Computed values

| Crystal | Symmetry | Method | Result |
|---|---|---|---|
| monoclinic In2CuGa3O6 | C2/m, monoclinic | DFT-r2SCAN | average distance from Cu to its 2 nearest neighbors 2.021 Å; average distance from In to its 2 nearest neighbors 2.227 Å |
| monoclinic Cu7AgO4 | C2/m, monoclinic | DFT-r2SCAN | average distance from Cu to its 2 nearest neighbors 1.851 Å; average distance from Ag to its 2 nearest neighbors 2.161 Å |
| monoclinic Na3Cu2AuC6 | C2/m, monoclinic | DFT-HSE06 | average distance from Cu to its 2 nearest neighbors 1.860 Å |